DFT results

HISS predicts that an O vacancy near the interface of orthorhombic HfO$_2$(100) on amorphous Al$_2$O$_3$ (layer: amorphous Al$_2$O$_3$, distance from interface 1: 1.3 Å, bonded atoms: 3 Al) (remark: one site in one model; includes a wider rearrangement of the stack; not converged with the cell's size; a lower structure may be missing; the same calculation in HSE06 missed its lab check) has a position of the +2/0 level above the valence-band top of orthorhombic HfO$_2$ of 4.62 eV.
TASK predicts that an O vacancy near the interface of orthorhombic HfO$_2$(100) on amorphous SiO$_2$ (layer: amorphous SiO$_2$, distance from interface 2: 4.6 Å, bonded atoms: 2 Si) (remark: one site in one model; one charge is only metastable; the same calculation in HSE06 missed its lab check) has a position of the +1/0 level above the valence-band top of orthorhombic HfO$_2$ of -0.26 eV.